With DFT (LDA), we obtain for the Ag-Cu-Al compound Ag4CuAl5 (P-6m2) (-0.75% uniaxial deformation along [0001]) a density of states N(E) averaged over approximately E_F ± 0.2 eV of 0.266 states/eV per atom.
Calculations on CsCl-type RhMn with DFT (PBEsol) (remark: doubtful) yield a density of states N(E) averaged over approximately E_F ± 0.2 eV of 0.753 states/eV per atom and an avg. Fermi velocity v_F of 4.186 10⁵ m/s.
Calculations on a sheet of ZrSnSe4 with PW91 yield a density of states N(E) averaged over approximately E_F ± 0.2 eV of 0.200 states/eV per atom.
Calculations on Li6CSe (P-6m2) with DFT (LDA) yield a density of states N(E) averaged over approximately E_F ± 0.2 eV of 0.105 states/eV per atom.
With DFT (PBE), we obtain for In3B5C (Amm2) a density of states N(E) averaged over approximately E_F ± 0.2 eV of 0.221 states/eV per atom.
With DFT (PBE), we obtain for rock-salt mercury sulfide (Fm-3m) (at a pressure of 4 GPa) a density of states N(E) averaged over approximately E_F ± 0.2 eV of 0.425 states/eV per atom and an avg. Fermi velocity v_F of 5.411 10⁵ m/s.
Calculations on Pt3Pb2TeS (R3m) (+1.5% biaxial strain in the (0001) plane) with DFT (PBEsol) (remark: doubtful) yield a density of states N(E) averaged over approximately E_F ± 0.2 eV of 0.266 states/eV per atom.
With DFT (PBE), we obtain for Ba2ZrRuO6 (barium zirconium ruthenium oxide) (Fm-3m) (-3% biaxial strain in (001), no Poisson relaxation) a density of states N(E) averaged over approximately E_F ± 0.2 eV of 0.251 states/eV per atom, a spin polarization around the Fermi energy of -92.76 %, a maximum site-projected spin moment of 1.378 Bohr magnetons and an average of the two in-plane principal stresses (tension taken as positive) of -14.14 GPa.
With DFT (PBEsol), we obtain for the Fe-Pt-Ni compound Fe2Pt3Ni3 (P4mm) a density of states N(E) averaged over approximately E_F ± 0.2 eV of 0.917 states/eV per atom, a spin polarization around the Fermi energy of -57.38 % and a maximum site-projected spin moment of 3.031 Bohr magnetons.
With DFT (PBEsol), we obtain for HfTi3 (P4/mmm) (+2.25% shear strain between [110] and [001]) a density of states N(E) averaged over approximately E_F ± 0.2 eV of 1.796 states/eV per atom.
Calculations on WReO6 (P4/mmm) (on the lattice of WMoO6) with DFT (PBE) yield a density of states N(E) averaged over approximately E_F ± 0.2 eV of 0.174 states/eV per atom.
With DFT (PBE), we obtain for CsCl-type MnV (shear strain of +3.6% between the [001] and [110] directions) (remark: doubtful) a density of states N(E) averaged over approximately E_F ± 0.2 eV of 0.364 states/eV per atom.
With TPSS, we obtain for the Mg-Ag-Cd-Sn compound MgAg4Cd2Sn (R-3m) (-1.5% strain along the [0001] axis, no transverse cell relaxation) a density of states N(E) averaged over approximately E_F ± 0.2 eV of 0.265 states/eV per atom.
With LAK, we obtain for the Ru-Co-Ni compound Ru4Co3Ni (P4/mmm) a density of states N(E) averaged over approximately E_F ± 0.2 eV of 0.764 states/eV per atom, a spin polarization around the Fermi energy of -41.66 % and a maximum site-projected spin moment of 2.238 Bohr magnetons.
With DFT (LDA), we obtain for AuInO2 (gold indium oxide) (R-3m) (at the lattice parameters of AgInO2) a density of states N(E) averaged over approximately E_F ± 0.2 eV of 0.160 states/eV per atom and an avg. Fermi velocity v_F of 2.024 10⁵ m/s.
Calculations on the La-Pd-Cu compound LaPdCu4 (R3m) (at a pressure of 12 GPa) with DFT (PBEsol) yield a density of states N(E) averaged over approximately E_F ± 0.2 eV of 0.470 states/eV per atom.